Q: What does PBEsol give for iron substituting for nickel (Fe$_\text{Ni}$) (6-fold site) in LaNiZn (P31m) (1 in 9)?
A: The substitution energy is 1.15 eV.

Task: estimate the LDA result for Ni substituting for Rh in Zr2Rh (I4/mcm) (1 in 8) (remark: doubtful: it includes the strain energy of another functional's geometry).
Answer: substitution energy 0.56 eV